## cubic Zn4SeS3 in P-43m, point defect Sn_S, alloy with ordered site occupancies
r2SCAN with HSE06 band edges results
remark: a further charge may be stable
most positive stable charge state: 4 e

## cubic InAl3P4 in P-43m, point defect Nb_In, alloy with ordered site occupancies
r2SCAN with HSE06 band edges results
most positive stable charge state: 2 e
lowest thermodynamically stable charge state: 0.00 e

## anatase (titanium(IV) oxide), point defect In_Ti
DD-RSH-CAM results
remark: a further charge may be stable; this method missed its lab check
most positive stable charge state: 3 e
lowest thermodynamically stable charge state: -1 e

## magnesium aluminium oxide spinel in Fd-3m, point defect Si_Al
DD-RSH-CAM results
remark: a lower state may be missing; a further charge may be stable; this method missed its lab check
most positive stable charge state: 1 e
lowest thermodynamically stable charge state: -1 e

## cubic Al8SbAs7 in F-43m, point defect Te_Sb, alloy with ordered site occupancies
r2SCAN with HSE06 band edges results
remark: this method missed its lab check
most positive stable charge state: 1 e
lowest thermodynamically stable charge state: 0.00 e

## tetragonal MgZnSe2 in P-4m2, point defect Re_Zn, alloy with ordered site occupancies
r2SCAN+rVV10 with HSE06 band edges results
remark: a further charge may be stable; a charge may not be stable
most positive stable charge state: 3 e

## α-dibismuth triselenide, point defect Cu_i
HSE results
remark: a lower state may be missing; this method missed its lab check
most positive stable charge state: 1 e
lowest thermodynamically stable charge state: 0.00 e

## galena (PbS) in Fm-3m, As on S's site
r2SCAN+rVV10 with HSE06 band edges results
remark: this method missed its lab check
most positive stable charge state: 0.00 e
lowest thermodynamically stable charge state: -1 e

## rhombohedral barium metatitanate, point defect As_O
DD-RSH-CAM results
remark: this method missed its lab check
most positive stable charge state: 7 e

## tellurantimony (diantimony tritelluride), point defect Pd_Sb
r2SCAN+rVV10 with HSE06 band edges results
remark: a further charge may be stable; this method missed its lab check
most positive stable charge state: 0.00 e

## zinc-blende GaP in F-43m, Se on P's site
DD-RSH-CAM results
remark: this method missed its lab check
most positive stable charge state: 1 e
lowest thermodynamically stable charge state: 0.00 e

## Zn2SnO4 in P4122, B on Sn's site
DD-RSH-CAM results
remark: the carriers may be the host's own; a charge may not be stable; a further charge may be stable; this method missed its lab check
most positive stable charge state: 3 e

## zinc telluride, vanadium dopant on a Zn site
DD-RSH-CAM results
remark: this method missed its lab check
most positive stable charge state: 1 e